In experiments on Ni3Al (Pm-3m), the formation enthalpy is -153 kJ/mol (298 K, Knudsen effusion mass spectrometry). HSE06 hybrid DFT predicts that D022-type trinickel aluminide has a ΔHf of -0.3 eV per atom. HSE06 hybrid DFT predicts that CuNiO2 (Pmmm) (remark: doubtful: it relaxed to a cell whose proportions differ from the given one's by over 8%) has a ΔHf of -1.0 eV per atom. HSE06 hybrid DFT predicts that Hf2NbC3 (P-3m1) (remark: doubtful: it includes the strain energy of another functional's geometry) has a ΔHf of -1.0 eV per atom. optB88-vdW gives Ni4Ag4Ge (I4/mmm) (remark: doubtful: it includes the strain energy of another functional's geometry) a ΔHf of 0.2 eV per atom. SCAN gives SrLaCu2As2 (P-3m1) (remark: doubtful: it includes the strain energy of another functional's geometry) a ΔHf of -1.0 eV per atom. DFT-LDA predicts that ScAlCO (P63mc) has a ΔHf of -1.9 eV per atom. r2SCAN meta-GGA predicts that CdSiN2 (I-42d) has a ΔHf of -0.8 eV per atom. HSE06 hybrid DFT predicts that Ag2MgGeTe4 (I-4) has a ΔHf of -0.4 eV per atom.